First-principles data

Task: estimate the r2SCAN ΔSCF on r2SCAN+rVV10 geometries result for a surface As atom (bonded to 3 Ga, and to Zn of the adsorbate; 0.2 Å below the adsorbate-free surface's top heavy atom) beside reacted ZnEt2 (split into C2H5Zn (on As) and C2H5 (on Ga)) on clean GaAs(110) slab (coverage 0.74 per nm²) (remark: its lab check passed, but had no case like this; other products may be lower).
Answer: As 3d5/2 core-level shift with respect to the substrate line 0.08 eV, initial-state term of ΔEB(As 3d5/2) relative to the substrate line -0.11 eV and ΔBE_final(As 3d5/2) vs. substrate peak 0.19 eV

Q: What does r²SCAN give for a C atom (bonded to 6 Ta at 2.21 to 2.27 Å; 4.4 Å into the electrode from the electrode's outer plane) in a stack of metal-insulator-metal stack (monoclinic HfO2(001), TaC(001) electrodes) (remark: one small model of the interface)?
A: The carbon net charge from Bader partitioning of the ground-state density is -1.99 e.

Q: What does TASK give for interstitial H near the interface of amorphous HfO2 on amorphous SiO2 (2.3 Å into the amorphous SiO2 from interface 2, bonded to 1 O at charge +1, bonded to 1 Si at charge -1) (remark: one site in one model; not converged with the cell's size; its depth differs with its charge; the same calculation in HSE06 missed its lab check)?
A: The defect level (+1/-1) above EV of a-HfO2 is 2.99 eV.

Task: estimate the GGA-PBEsol result for Al on Ni's site in MnP-type NiSi (Pnma) (remark: not checked against measurements).
Answer: minimum principal component of the elastic dipole tensor (positive = expansive) 6.2 eV, P2, elastic dipole tensor eigenvalue with P1 ≤ P2 ≤ P3 (positive for expansion) 9.2 eV and largest eigenvalue of the defect force-dipole tensor (positive when the defect expands the lattice) 10.9 eV

Q: What does PBE0-D3(BJ)//ωB97X-D3(BJ) give for the Pt⁺ + Br + 2e⁻ channel of gas-phase PtBr electron ionization (remark: not checked against measurements; includes a large, rough spin-orbit shift)?
A: The thermochemical onset at 0 K is 11.92 eV.

Q: What does vdW-DF2 give for hexafluorobutadiene adsorbed on bare Ti(0001) (coverage 0.84 per nm², intact) (remark: at best metastable, as a reacted form is lower in r2SCAN+rVV10)?
A: The min. d(F–Ti), adsorbate F to surface Ti is 2.29 Å.

Q: What does LAK on r2SCAN geometries give for a Zn atom (neighbours O at 1.95, 1.98 and 2.02 Å; nearest metal Ga at 2.79 Å; 3.61 Å from the defect) at an O vacancy (charge +1; the missing O was bonded to 2 Ga and 1 Zn; nearest metals Ga at 2.3 Å, Zn at 2.7 Å, Ga at 3.2 Å, Ga at 3.3 Å and Zn at 3.5 Å) in amorphous InGaZnO4 (remark: not checked against measurements; a learned potential made the glass; the isotropic part lacks core polarization; this form is never the stable one in HSE06)?
A: The a_iso(⁶⁷Zn) is 193 MHz, the principal ⁶⁷Zn HFCC (smallest in magnitude) is 182 MHz, the ⁶⁷Zn hyperfine coupling Ayy (intermediate-magnitude principal value) is 186 MHz and the largest-magnitude principal value of the ⁶⁷Zn hyperfine tensor is 212 MHz.

Q: What does optB88-vdW//r2SCAN+rVV10 give for the reaction Mo(CO)6 → Mo(CO)5* + CO at a full inhibitor layer of butylamine (bound by BuNH2 + OH* → C4H10N* + H2O; 3.6 per nm²), less one molecule per cell, on amorphous Al2O3 with 7.2 OH/nm² (1.11 nm² cell) (remark: not checked against measurements; one patch of a glass that a learned potential made; the separated products may be too high; the slab has a lower form)?
A: The energy of the separated products relative to the separated reactants is 0.63 eV.

Q: What does r²SCAN give for a Ga atom (neighbours O at 1.83, 1.85 and 1.87 Å; nearest metal Zn at 3.01 Å; 1.8 Å from the defect) with the most spin in its sphere at an O vacancy (charge +1; the missing O was bonded to 1 Ga and 3 Zn; nearest metals Zn at 1.8 Å, Ga at 1.8 Å, Zn at 2.4 Å, Zn at 2.7 Å and Zn at 3.3 Å) in amorphous 1:3:6 indium-gallium-zinc oxide (remark: a learned potential made the glass; this form is never the stable one in HSE06)?
A: The s-like net spin within the atom's PAW radius is 0.074 electrons, the l = 1 projected spin population in the atom's PAW augmentation sphere is 0.096 electrons and the spin-up minus spin-down d occupation in the atom's PAW sphere is 0.007 electrons.

Q: What does DD-r2SCAN give for a nearest-neighbor Si_Hf–O_i pair in ferroelectric orthorhombic HfO2 (in its lowest form at each charge) (remark: not checked against measurements)?
A: The lowest principal value of the elastic dipole tensor for q = -2, EF = E_VBM (positive = expansive) is -1.5 eV, the middle eigenvalue of the elastic dipole tensor, charge state -2, EF at the valence band maximum (positive for lattice expansion) is 7.3 eV and the highest principal component of the elastic dipole tensor, P_max (charge state -2, Fermi level at the valence band maximum, positive for expansion of the host) is 28.7 eV.

Q: What does r²SCAN give for an O atom (bonded to 2 In, 1 Ga and 1 Zn; 2.44 Å from the defect) at an O vacancy (charge 0; the missing O was bonded to 2 Ga and 1 Zn; nearest metals Ga at 1.4 Å, Ga at 1.7 Å, Zn at 2.0 Å, Zn at 3.0 Å and In at 3.2 Å) in amorphous 2:1:2 indium-gallium-zinc oxide (remark: not checked against measurements; a learned potential made the glass; with the core hole its sign may differ)?
A: The initial-state chemical shift of the O 1s binding energy from its mean in the defect-free film is 0.05 eV and the defect-induced initial-state shift in the O 1s binding energy of the same atom is 0.04 eV.

Q: What does r2SCAN+rVV10//rev-vdW-DF2 give for the reaction TiBr4(g) + SiCl4(g) + 4 H2(g) → TiSi(s) + 4 HBr(g) + 4 HCl(g) (remark: this method missed its lab check, putting depositions too far uphill)?
A: The electronic energy of reaction is 6.66 eV, the Gibbs free energy change at 200 °C for gaseous reactants and products each at 1 bar is 5.13 eV, the Gibbs free energy change at 300 °C for gaseous reactants and products each at 1 bar is 4.82 eV and the Gibbs free energy change at 400 °C for gaseous reactants and products each at 1 bar is 4.52 eV.

Q: What does HSE06 on r2SCAN geometries give for an O atom (bonded to 2 In and 1 Zn; to 2 In and 2 Zn without the defect; 1.71 Å from the defect) at an O vacancy holding two H (charge +2; as one H on metal and a hydroxyl; the missing O was bonded to 3 In and 1 Zn; nearest metals In at 2.1 Å, In at 2.1 Å, In at 2.6 Å, Zn at 2.7 Å and In at 3.6 Å) in amorphous 5:1:3 indium-gallium-zinc oxide (remark: such values missed their lab check; a learned potential made the glass; includes a lasting rearrangement of the glass)?
A: The nuclear quadrupole coupling constant C_Q of ¹⁷O is 3.56 MHz.

Q: What does r2SCAN+rVV10 give for an unsupported ultrathin film of alpha-phase Ga2O3 (corundum, R-3c) consisting of 6 cation layers parallel to (10-10) (indexed on a 5.0 × 5.0 × 13.4 Å cell, bare) (remark: not checked against measurements; the k-mesh can miss a band edge)?
A: The electron affinity (EA) based on the bulk conduction band edge, averaged over the top and bottom surfaces is 4.45 eV.

Task: estimate the transition-state theory on HSE06-D3(BJ)//r2SCAN+rVV10 result for the reaction SiH3Me → SiH2Me* + H* (SiH3Me = methylsilane) on unpassivated, adsorbate-free p(2x2) Si(100) with asymmetric surface dimers (1.18 nm² cell, gas at 10 Pa) (remark: r2SCAN+rVV10 missed its lab check on sticking probabilities; a lower path may exist).
Answer: log10 of the site-normalised net rate (s⁻¹) at 150 °C, parallel reactions not considered 4.5, log10 of the site-normalised net rate (s⁻¹) at 250 °C, parallel reactions not considered 4.1, log10 of the site-normalised net rate (s⁻¹) at 350 °C, parallel reactions not considered 3.7 and log10 of the site-normalised net rate (s⁻¹) at 450 °C, parallel reactions not considered 3.3

Task: estimate the r2SCAN+rVV10 result for P21/c Hf0.5Zr0.5O2 with 6.25% of the cations replaced by Gd, charge-balanced by O vacancies at 1.56% site concentration (clamped to the polar phase's (001) plane at +3% biaxial strain, in its own lowest orientation, one quasi-random Hf15Zr15Gd2O63 cell).
Answer: Q_Bader(Gd), mean 2.20 e, Q_Bader(Hf), mean 2.72 e, Q_Bader(Zr), mean 2.68 e and Q_Bader(O), mean -1.36 e

Q: What does HSE give for As migration by the interstitial mechanism in MgO (Fm-3m) (path: the lowest for long-range travel, charge +3) (remark: not checked against measurements)?
A: The Em is 1.93 eV, the activation volume for migration (positive when the barrier increases with pressure) is 4.1 Å³, the rate of change of the diffusion barrier with equibiaxial tensile strain in the (001) plane, lowest value over orientations is -252 meV/%, the maximum ∂Em/∂ε_biax over orientations, (001) plane, tensile strain positive is 38 meV/%, the lower limit over orientations of the slope of hopping barrier versus tensile strain, uniaxial loading along [110] is -153 meV/% and the maximum strain derivative of the migration barrier over orientations, uniaxial stress along [110] (tensile strain positive) is 18 meV/%.

Task: estimate the PBEsol + transition-state theory with r2SCAN vibrations result for IrSi (Pnma) (0.2 at.% excess Si) (remark: the same calculation in r2SCAN missed its lab check on diffusion in compounds; the perfect crystal would probably distort at 0 K; a lower path may exist; the crystal distorts easily, so it may depend on the cell; may not be converged with the cell's size).
Answer: activation energy for net-transport (not tracer) diffusion of Si along the a axis at 300 °C 2.72 eV, log10 of the mass-transport (non-tracer) diffusion coefficient of Si along the a axis in cm²/s at 100 °C -38.4, log10 of the mass-transport (non-tracer) diffusion coefficient of Si along the a axis in cm²/s at 300 °C -25.6 and log10 of the mass-transport (non-tracer) diffusion coefficient of Si along the a axis in cm²/s at 400 °C -22.1

Task: estimate the HSE result for (O2)_i in amorphous In–Ga–Zn–O (In:Ga:Zn = 1:2:1) (at a site beside a void where it rests at charge 0 as a triplet O2 molecule, with O bonded to no metal, and O bonded to no metal, Fermi level at the conduction band minimum, against O2 gas) (remark: a learned potential made the glass; not checked against measurements, and a related check on crystals missed; without dispersion; one site in one model).
Answer: formation energy in charge state 0 0.56 eV, formation energy in charge state -1 -0.01 eV and formation energy in charge state -2 -0.22 eV

Q: What does r2SCAN on r2SCAN+rVV10 geometries give for one Xe atom in non-crystalline SiCN hydrogenated to 21 at.% H (cell formula Si46N32C26H28) (at one cell's bottleneck, in a ring of 6 Si, 3 C and 3 N atoms, centred 1 Å from the nearest atom of the undisturbed glass, closest contact Xe to H 2.07 Å) (remark: not checked against measurements; the glass is a bond-switching model)?
A: The bottleneck energy of the easiest permeation path through the glass, relative to the permeant in vacuum is 7.94 eV and the migration energy Em (deepest site to the peak of the lowest-barrier path across the glass) is 7.20 eV.

Q: What does HSE give for a Si atom (bonded to 2 O at 1.64 to 1.65 Å and 2 Si at 2.31 to 2.33 Å; 0.9 Å into the Si0.75Ge0.25 from the interface) in a stack of SiO2 on (001)-oriented Si0.75Ge0.25 strained to match the silicon lattice (remark: one small model of the interface; the alloy is an ordered stand-in)?
A: The net charge on Si from ground-state IAO population analysis is 1.03 e.

Q: What does HSE06+rVV10 on r2SCAN+rVV10 geometries give for Co single atom + V_Se(top) in free-standing 1T-PtSe2 monolayer (remark: the same calculation in r2SCAN+rVV10 missed its lab check)?
A: The E_bind at the most favourable binding site, free-atom reference, positive when bound is 3.86 eV, the energy at the top of the pass-through barrier, relative to the atom far from the sheet is -1.96 eV, the relative energy of the deepest site (zero: adatom on pristine sheet) is -2.20 eV and the energy difference between the penetration transition state and an adatom on the pristine sheet, positive if the transition state is higher is -0.30 eV.

Task: estimate the transition-state theory on optB88-vdW//r2SCAN+rVV10 result for tricarbonyl(trimethylenemethane)ruthenium adsorbed on a full inhibitor layer of methanesulfonic acid (bound by MeSO3H + NH2* → CH3SO3* + NH3; 3.4 per nm²) on a-Si3N4 with 4.3 NH2/nm² and 4.3 NH/nm² (1.16 nm² cell) (remark: not checked against measurements; one patch of a glass that a learned potential made; the slab has a lower form; with estimated vibrations).
Answer: kB T² d ln k_des/dT for molecular desorption at 250 °C 0.70 eV, log10 of the rate coefficient for molecular desorption in s⁻¹ at 150 °C 9.2, log10 of the rate coefficient for molecular desorption in s⁻¹ at 250 °C 10.9 and log10 of the rate coefficient for molecular desorption in s⁻¹ at 350 °C 11.9

Task: estimate the harmonic transition-state theory on optB88-vdW//rev-vdW-DF2 result for the elementary step SiH3OH* + * → SiH3* + OH* on W(110) (remark: the same calculation in rev-vdW-DF2 missed its lab check on barriers; it probably has a faster way to split).
Answer: log10 of the rate constant of the forward reaction in s⁻¹ at 200 °C 7.1, log10 of the rate constant of the forward reaction in s⁻¹ at 300 °C 8.0, log10 of the rate constant of the forward reaction in s⁻¹ at 400 °C 8.7, log10 of the reverse rate constant in s⁻¹ at 300 °C, per site at unit coverages 6.8 and log10 of the reactive uptake coefficient per gas-surface collision at T = 300 °C 0.0

Q: What does scalar-relativistic LDA give for an isolated system of one neutral scandium atom and one neutral manganese atom (lowest electronic state found, relative to the separate atoms) (remark: not checked against measurements)?
A: The potential energy of interaction with the atoms 1.1 Å apart is 28.58 eV, the potential energy of interaction with the atoms 1.2 Å apart is 14.73 eV, the potential energy of interaction with the atoms 1.3 Å apart is 6.454 eV, the potential energy of interaction with the atoms 1.4 Å apart is 1.856 eV, the potential energy of interaction with the atoms 1.5 Å apart is -0.836 eV and the potential energy of interaction with the atoms 1.6 Å apart is -2.066 eV.

Q: What does ωB97M-V/SMD//B3LYP-D4 give for the aqueous Zr(OH)2F-OZr(OH)3 + HF reaction (Zr–O cleavage, ZrO2 cluster model) (3 further explicit waters, etchant at 1 mol/L, a path on which the metal first binds the new group) (remark: this method missed its lab check; includes the metal's uptake of water; the metal may hold too few waters; forms with a further bridge, which can be much lower, were left out)?
A: The electronic energy of the reactant complex relative to the isolated reactants is -153.6 kJ mol⁻¹, the Eel(TS1) − Eel(separated reactants) for Zr–F bond formation with H transfer is -99.2 kJ mol⁻¹, the Eel(intermediate) − Eel(separated reactants) with the bond intact and a new non-H2O ligand on the metal is -155.4 kJ mol⁻¹, the electronic energy of the second saddle point (Zr-O breaking) relative to the separated-reactant asymptote is -149.3 kJ mol⁻¹ and the E_elec(PC) rel. to isolated reactants is -162.0 kJ mol⁻¹.

Q: What does r2SCAN-D4/SMD//B3LYP-D4 give for the cleavage of the Si–N bond of the silicon nitride cluster model SiF3-N(SiH3)2 by H3PO4 in aqueous solution (3 further explicit waters, etchant at 1 mol/L, associative path) (remark: this method missed its lab check; ωB97M-V's Si-N barriers are far below those from measured etch rates)?
A: The largest free energy barrier at 25 °C measured from the reactants or any preceding minimum is 32.6 kJ mol⁻¹ and the log10 of the Eyring rate constant per bond (s⁻¹) at 25 °C and 1 M etchant is 7.1.

Q: What does harmonic transition-state theory on rev-vdW-DF2 give for the reaction HCHO* → CH2* + O* on Si-terminated NiSi2(111) (remark: this method missed its lab check on barriers)?
A: The log10 of the rate constant of the forward reaction in s⁻¹ at 200 °C is 3.1, the log10 of the rate constant of the forward reaction in s⁻¹ at 300 °C is 5.0, the log10 of the rate constant of the forward reaction in s⁻¹ at 400 °C is 6.2, the log10 of the reverse rate constant in s⁻¹ at 300 °C, per site at unit coverages is 5.0 and the log10 of the reactive uptake coefficient per gas-surface collision at T = 300 °C is -0.3.

Task: estimate the scalar-relativistic PBE0 result for an isolated system of one neutral beryllium atom and one neutral phosphorus atom (lowest electronic state found, classical scattering by the repulsive part of the potential, by centre-of-mass energy) (remark: not checked against measurements).
Answer: momentum-transfer cross section at 100 eV 1.62 Å², momentum-transfer cross section at 300 eV 0.773 Å², momentum-transfer cross section at 1000 eV 0.300 Å² and momentum-transfer cross section at 3000 eV 0.0969 Å²

Task: estimate the rev-vdW-DF2 result for SiF3CH3 adsorbed on Si-terminated hexagonal MoSi2(10-11).
Answer: change in zero-point energy upon adsorption 0.01 eV, Bader charge on the adsorbate (net) -0.06 e, work function change upon adsorption at one adsorbate per 1.07 nm² -0.06 eV and harmonic ν_max of the adsorbate 3037 cm⁻¹

Task: estimate the rev-vdW-DF2//r2SCAN+rVV10 result for the reaction O-H* + PH3 → O-PH2* + H2 on methylated a-SiO2 (SiOCH model) with 2.8 Si-CH3 and 1.4 OH per nm² (1.45 nm² cell) (remark: r2SCAN+rVV10 missed its lab check on barriers; one patch of a glass that a learned potential made; the slab may have a lower form).
Answer: ETS − EIS, with the adsorbed state as initial state (IS) 2.92 eV and apparent barrier (transition state vs. separated reactants) 2.51 eV

Task: estimate the rev-vdW-DF2 result for SiClCH2CHCH2 on δ-Ni2Si(100), Ni-terminated, in the b < a < c axis setting.
Answer: Si-Cl bond length of the adsorbed species 2.21 Å